Calculated properties

We ran HSE06@PBE on a sheet of Sb2S3 (uniaxial ε = +1.2% along the shortest lattice translation) and found that its calculated band gap is 1.14 eV.

When TiTaC2 (R-3m) is calculated with LAK, the density of states within about 0.2 eV of the Fermi level is 0.268 states/eV per atom and the mean Fermi velocity is 7.562 10⁵ m/s.

When LaSiGeNbO8 (I-4m2, no. 119) is calculated with DFT-LDA, the energy of formation is -2.85 eV per atom.

We ran DFT (PBE) on cubic BaTiO3 (Pm-3m, no. 221) (+1.6% isotropic strain within the (001) plane) and found that its energy relative to the unstrained cell is 5.765 meV/atom and its mean in-plane stress, positive in tension is 4.578 GPa.

When CdZn3O2Te2 (P-4m2) is calculated with MACE-MPA-0 (machine-learned potential), the energy of formation is -0.76 eV per atom.

We ran WC on ordered Cd0.25Zn0.75O (Cm, no. 8) (ordering with P1 symmetry, 46% of pairs unlike) and found that its energy relative to the Cm order is -10.06 meV/atom.

We ran DFT-LDA on barium tungsten oxide (BaWO3) (Pm-3m, no. 221) and found that its density of states within about 0.2 eV of the Fermi level is 0.342 states/eV per atom, its shear modulus (Hill average) is 112.8 GPa, its Young's modulus (Hill average) is 290.5 GPa, its elastic constant C11 is 441.1 GPa, its elastic constant C12 is 121.5 GPa and its elastic constant C44 is 89.09 GPa.

When GaAlO3 (R-3) (-0.8% biaxial strain in the (0001) plane) is calculated with DFT (PBE), the volume is 9.3 Å³ per atom.

When silver copper oxide (AgCuO2) (C2/m, no. 12) is calculated with DFT (PBE), the longest distance from O to its first shell of neighbours is 1.874 Å.

When CuPt-ordered In2AsSb (R3m) (+0.8% biaxial strain in the (11-20) plane) is calculated with DFT (PBEsol) (remark: doubtful), the density of states within about 0.2 eV of the Fermi level is 0.037 states/eV per atom.

When SnSi6Ge7 (C2) (-1% biaxial strain in the (100) plane) is calculated with PET-OMAD-S (machine-learned potential), the energy relative to the unstrained cell is 1.747 meV/atom and the mean in-plane stress, positive in tension is -1.269 GPa.

We ran DFT (PBE) on TaSbSe5 (I4mm, no. 107) and found that its volume is 47.1 Å³ per atom.